GGA-PBEsol run on BAl2N3 (Imm2) finished: relative permittivity ε_r (electronic contribution, averaged over directions) = 4.841, long-wavelength refractive index n_∞ averaged over polarisation directions = 2.200
GGA-PBEsol run on BaCaZnSe3 (Cmcm) finished: relative permittivity ε_r (electronic contribution, averaged over directions) = 6.298, long-wavelength refractive index n_∞ averaged over polarisation directions = 2.510
r2SCAN+D3(BJ) run on TiAs2O6Br2 (P-3) finished: relative permittivity ε_r (electronic contribution, averaged over directions) = 4.215, long-wavelength refractive index n_∞ averaged over polarisation directions = 2.053, Δn (n_e − n_o) = 0.030
r2SCAN+D3(BJ) run on Hg2MoWO8 (C2) finished: relative permittivity ε_r (electronic contribution, averaged over directions) = 4.912, long-wavelength refractive index n_∞ averaged over polarisation directions = 2.216